Simulation summary

formula & space group & theory & V/N [Å3/atom] \\
\hline
Rh$_{3}$Ga & No. 139 & PET-OMat-S (machine-learned potential) & 14.1 \\